According to r2SCAN+rVV10, CrBe3O6 (P-421m) has an average volume per atom of 9.0 Å³/atom.

At the r2SCAN meta-GGA level, In6Cu2Ni (P-3m1) shows an average volume per atom of 20.3 Å³/atom.

At the r2SCAN+U+rVV10 level, La2CuO6 (P-1) shows an average volume per atom of 12.3 Å³/atom.

According to r2SCAN+U, V4In3CuO16 (P2/m) has an average volume per atom of 13.0 Å³/atom.

According to r2SCAN meta-GGA, Al2MgTe4 (P-3m1) has an average volume per atom of 31.9 Å³/atom.

At the r2SCAN+rVV10 level, VRb3TeSe3 (Pnma) shows an average volume per atom of 35.1 Å³/atom.

According to r2SCAN meta-GGA, Sc16SnSi15O56 (R-3c) has an average volume per atom of 9.3 Å³/atom.

According to r2SCAN meta-GGA, Ba4Ta2S9 (P321) has an average volume per atom of 27.8 Å³/atom.

According to r2SCAN+rVV10, InHg2Sr (Cmcm) has an average volume per atom of 26.4 Å³/atom.

According to r2SCAN meta-GGA, lead metaborate (P2/c) has an average volume per atom of 12.1 Å³/atom.

At the r2SCAN meta-GGA level, RuMg2 (P-62m) shows an average volume per atom of 16.8 Å³/atom.

According to r2SCAN+rVV10, TiAg2SbSe4 (Imma) has an average volume per atom of 22.0 Å³/atom.

According to r2SCAN meta-GGA, In3Y7O2 (Cmmm) has an average volume per atom of 22.8 Å³/atom.

At the r2SCANh level, W12RuMg11O48 (P2) shows an average volume per atom of 10.8 Å³/atom.

At the r2SCAN meta-GGA level, ThMgPN (P4/nmm) shows an average volume per atom of 19.3 Å³/atom.

At the r2SCAN+rVV10 level, Lu2Gd2BaRb3O7N (Cm) shows an average volume per atom of 16.8 Å³/atom.